crystal & space group & method & N(E) within ~0.2 eV of E$_{F}$ [states/eV per atom] \\
\hline
BiSc$_{2}$O$_{2}$ & I4/mmm & HSE12 & 0.094 \\
TiSiSb & P4/nmm & LDA & 0.464 \\